Within HISS, a substitutional Pb impurity at the Ga site in β-gallium oxide (space group C2/m, monoclinic) (on the Ga site with 6 O neighbours at a mean 2.00 Å, net spin 1 μB at charge 0 and 0 μB at charge -1) (remark: one charge is never the lowest (negative U)) is found to have a mass-weighted atomic displacement between the relaxed 0 and -1 charge states of 2.29 amu^½ Å and a largest atom displacement on changing charge state, 0/-1 of 0.20 Å. Within TASK on r2SCAN+rVV10 geometries, Se-site-doped 2H-MoSe2 (P63/mmc) with an atomic ratio Ge/(Se + Ge) of 2.08% (6.7×10²⁰ cm⁻³) (bulk layered crystal, periodic array of neutral dopants, at the undoped r2SCAN+rVV10 lattice, no spin-orbit coupling) (remark: not checked against measurements) is found to have a ΔE_VBM (doped minus undoped, host cores aligned) of -0.077 eV, an unfolded spectral weight of the valence band maximum of 82 %, a germanium character of the valence band edge of 2.9 %, a conduction-band shift ΔEc relative to the undoped crystal, aligned at the host cores of 0.012 eV, a Bloch character retained by the conduction band edge of 96 % and a Ge character at the bottom of the conduction band of 0.1 %. AlH(CH3)2 adsorbed on Al-terminated RuAl(100) precovered with 2.5 (EtCp) per nm² (1.61 nm² cell) was studied in rev-vdW-DF2 (remark: this method missed its lab check on clean surfaces; the layer rearranges into a higher form than its reference, and a lower one may exist; the search may have missed a lower arrangement of the layer), where its Ead (negative = bound) equals -1.22 eV. Within rev-vdW-DF2, a stack of α-In2Se3 (fourfold side up), α-In2Se3 (fourfold side down) and α-In2Se3 (fourfold side down) (bottom to top) in AcBbA CaAbC BcCaB stacking (sites lettered from the bottom, anions in capitals) (remark: not checked against measurements) is found to have an in-plane lattice parameter a constrained to the monolayer value of 4.057 Å. the reaction Al(N(CH3)2)(EtCp)* → Al(N(CH3)2)* + (EtCp)* on Al-terminated NiAl(100) was studied in rev-vdW-DF2 (remark: this method puts whole depositions too far uphill; an adsorbate's ring lies on the surface, and has nearly left its metal), where its reaction energy at infinite separation of the adsorbed species equals -0.49 eV. Within HSE06 ΔSCF on r2SCAN+rVV10 geometries, an O atom (bonded to H and O, and to Ti of the surface; donating an H bond to O) of intact adsorbed H2O2 on bare anatase TiO2(101) (coverage 0.86 per nm²) (remark: less sure, as electrons probably drifted into a level that the hole pulls down) is found to have an O 1s BE (vs. E_vac of the adsorbate-free surface, one-point calibration to experiment) of 539.99 eV and an O 1s binding energy shift relative to the substrate peak of 4.34 eV. The complex formed by a substitutional N impurity at the O site and a substitutional Ga impurity at the Mg site in magnesium oxide (charge -1, spin 1/2, about C4v symmetry, nucleus: O with 5 Mg at 2.02 to 2.11 Å and 1 Ga at 2.22 Å, 2.22 Å from the atom with the most spin, mean of 4 alike) was studied in r2SCAN on HSE06 geometries (remark: this charge is never the stable one; in a test radical the isotropic part was over 25% off the all-electron value), where its Fermi contact hyperfine coupling a_iso of ¹⁷O equals -101 MHz and its A_dip(¹⁷O) (A∥ = A_iso + 2A_dip) equals -8.57 MHz. aluminum segregated at the Ru(0001)∥N-terminated WC-type TaN(0001) coincidence interface (one solute atom per 1.01 nm², matched at 16:13 surface cells, rotated by 13.9°, TaN strained by 2.2% and 2.2%) was studied in PBEsol (remark: not checked against measurements; an idealized interface, with no sites tried inside the TaN), where its lowest segregation energy, referenced to a substitutional site in bulk Ru (negative values favour segregation) equals -1.04 eV. Within r2SCAN, a Si dangling bond (backed by two Si and one Ge, a model of the Pb1 centre) with added S near the interface of SiO2 on Si0.75Ge0.25(001) coherently strained to Si (1.0 Å into the Si0.75Ge0.25 from interface 1) (remark: one site in one model; the site was built around H, so may be tight; a lower structure may be missing; the passivant also bonds to other atoms; its rebonding leaves an atom further out short of a bond; its depth differs with its charge; not checked against measurements) is found to have a passivation reaction energy (negative if exothermic) exchanging atoms with orthorhombic S8 (Fermi level at mid-gap of Si0.75Ge0.25) of -1.31 eV and a passivation reaction energy (negative if exothermic) from H2S, releasing H2 (Fermi level at mid-gap of Si0.75Ge0.25) of -1.03 eV. wurtzite AlN with In on 16.7% of the cation sites and La on 16.7% of the cation sites (stress-free, one quasi-random Al32In8La8N48 cell, single domain) was studied in HSE06 (remark: not checked against measurements), where its 33 component of the piezoelectric stress tensor e equals 1.22 C/m2, its 31 component of the piezoelectric stress tensor e equals -0.57 C/m2, its 15 component of the piezoelectric stress tensor e equals -0.50 C/m2 and its thin-film piezoelectric stress constant e31,f (clamped) equals -1.00 C/m2. Be on Al's site next to Si on Al's site in wurtzite AlN (space group P63mc) (charge +1, spin 1/2, about Cs symmetry, nucleus: Al with 4 N at 1.89 to 1.90 Å, 2.84 Å from the atom with the most spin) was studied in r2SCAN on HSE06 geometries, where its aluminum-27 nuclear quadrupole coupling eQV_zz/h equals 1.35 MHz and its Voronoi atomic spin population ρ equals -0.004 electrons. Within r2SCAN, Ti GB diffusion, Σ5 (001) twist boundary in fcc Rh (remark: this method missed its lab check) is found to have an Arrhenius activation energy for diffusion along [310], including any point-defect formation term of 1.95 eV and an Arrhenius activation energy for diffusion along [-130], including any point-defect formation term of 1.97 eV. a Si3≡Si• dangling bond near the HfO2/Si(001) interface (0.6 Å into the Si from interface 1, the upper (001) face of Si against HfO2, total charge 0, reaction: Si• + HCl → Si-Cl + H) was studied in HISS (remark: one path at one site in one model; the bonds that change differ from those named; the released atom ends up bonded, not free; not checked against measurements), where its Ea,fwd equals 0.12 eV, its activation energy for the reverse reaction, Ea,r equals 1.71 eV and its reaction energy, ΔE equals -1.59 eV. A substitutional S impurity at the O site in sapphire (alumina) (charge +1, spin 1/2, about C2 symmetry, nucleus: O with 4 Al at 1.84 to 2.06 Å, 2.74 Å from the atom with the most spin, mean of 2 alike) was studied in PBEsol on HSE06 geometries (remark: this charge is never the stable one), where its Fermi contact hyperfine coupling a_iso of ¹⁷O equals -2.50 MHz, its A_dip(¹⁷O) (A∥ = A_iso + 2A_dip) equals -2.65 MHz, its oxygen-17 quadrupole coupling constant (QCC) equals 2.31 MHz and its Voronoi atomic spin population ρ equals 0.015 electrons. Within ωB97X-D3(BJ), the gas-phase ligand-exchange reaction ZrCl4 + BBr3 → ZrBrCl3 + BBr2Cl is found to have a r(Zr–Cl) of the reacting bond in the first reactant of 2.31 Å, a MBO(Zr–Cl) for the reacting bond in the first reactant of 1.12, a first reactant's Hirshfeld charge on zirconium of 0.63 e, an internuclear distance of the reacting B–Br bond in the second reactant of 1.89 Å, a second-reactant Mayer bond order for the B–Br bond that undergoes reaction of 1.38 and a Hirshfeld atomic charge q(B) in the second reactant of 0.09 e. Within r2SCAN with semicore states, an O atom (bonded to 3 In and 1 Ga at 1.96 to 2.27 Å) in In-Ga-Zn oxide (amorphous, 4:1:1 metal atomic ratio) (defect-free, quenched sample 5) (remark: such values missed their lab check; a learned potential made the glass) is found to have a ¹⁷O QCC (C_Q) of -2.10 MHz. the seventh transition state in the aqueous oxidation of the Si-Si bond of SiF3-SiF3 (a cluster model of silicon) by H2O2 (3 further explicit waters, etchant at 1 mol/L, multistep oxidation; at this point: 2 Si-O bonds form, Si-Si breaks, O-O breaks and H transfer) was studied in ωB97M-V/SMD//B3LYP-D4, where its WBI of the Si–Si bond to the leaving group equals 0.53, its q_IAO(central Si) equals 1.79 e and its charge of the departing Si atom in the intrinsic atomic orbital basis equals 1.56 e. Within r2SCAN+rVV10, the band of the Hf-Cl stretch of Cl bonded to Hf (one mode per cell) at the reacting site after the step HfCl4 → HfCl3* + Cl* on bare rutile SnO2(110) (1.3 nm² cell) (remark: such values missed their lab check in r2SCAN+rVV10; the product may have lower forms) is found to have a band position (harmonic approximation) of 405 1/cm. A Cl atom (in Cl2HSi; bonded to Si; one of 2 alike) of reacted SiHCl3 (split into Cl2HSi (on P) and Cl (on In)) on bare InP (110) substrate (coverage 0.68 per nm²) was studied in r2SCAN ΔSCF on r2SCAN+rVV10 geometries (remark: not checked against measurements; other products may be lower), where its Cl 2p3/2 core-electron binding energy shift (ΔCEBE) relative to Cl bound to Si in an isolated SiHCl3 molecule equals -1.56 eV, its initial-state component of the Cl 2p3/2 binding energy shift with respect to Cl bound to Si in gaseous SiHCl3 equals 0.42 eV and its final-state contribution to the Cl 2p3/2 core-level shift relative to Cl bonded to Si in gas-phase SiHCl3 equals -1.98 eV. Within r2SCAN on HSE06 geometries, the complex formed by the O interstitial and a substitutional P impurity at the Ge site in zincblende Si0.5Ge0.5 (space group F-43m, cubic) (an ordered alloy, charge 0, spin 1/2, about Cs symmetry) (remark: this charge is never the stable one; probably depends on the cell's size; sensitive to the k-mesh) is found to have a total net spin on germanium atoms of 0.25 electrons, a total net spin on oxygen atoms of 0.03 electrons, a total net spin on phosphorus atoms of 0.11 electrons and a total net spin on silicon atoms of 0.61 electrons. Within PBEsol ΔSCF on r2SCAN+rVV10 geometries, a surface Hf atom (bonded to 6 O, and to Cl of the adsorbate; 1.1 Å below the adsorbate-free surface's top heavy atom) beside reacted AlCl3 (split into AlCl2 (on Hf and O) and Cl (on Hf)) on bare monoclinic HfO2(001) (coverage 0.95 per nm²) (remark: its lab check passed, but had no case like this; the surface is metastable, as it has a lower form; its calibration, in a metal, may not carry over; other products may be lower; less sure for a transition metal in a compound) is found to have a Hf 4f7/2 BE (vs. E_vac of the adsorbate-free surface, one-point calibration to experiment) of 21.91 eV. The Pt interstitial in gallium nitride (charge +3, spin 1/2, about C1 symmetry, nucleus: Ga with 4 N at 1.82 to 2.22 Å, 1 Pt at 2.40 Å and 2 Ga at 2.63 to 2.73 Å, 2.4 Å from the atom with the most spin) was studied in r2SCAN on HSE06 geometries (remark: this charge is never the stable one), where its ⁶⁹Ga nuclear quadrupole coupling eQV_zz/h equals -57.1 MHz and its Voronoi atomic spin population ρ equals -0.004 electrons. Within r2SCAN, an N dangling bond (backed by three Ga) with O in place of the N near the interface of Al2O3 on GaN(0001) (1.3 Å into the GaN from interface 2, the N face, (000-1), of GaN against Al2O3) (remark: one site in one model; not checked against measurements) is found to have an energy of the passivation reaction with O2 and N2 molecules as atom reservoirs, Fermi level at the mid-gap of GaN, exothermic < 0 of -4.11 eV. One impact of a neutral 25 eV F atom on Cl-passivated 2×1 Si(100) surface with each dimer atom capped by a single Cl (incident along the normal, aimed at a point 0.1 Å from the highest Si atom, on a line that passes 0.75 Å from Cl 1.9 Å above the top and 0.10 Å from Si at the top, slab at 0 K, at the moment of the greatest force on the projectile) was studied in r2SCAN molecular dynamics (remark: one trajectory, not a mean), where its force felt by the impacting particle equals 48.7 eV/Å, its distance from the impinging particle to its closest chlorine neighbor equals 1.18 Å, its projectile position along the inward surface normal, with the highest host atom as zero equals -2.64 Å and its projectile KE equals 12.92 eV.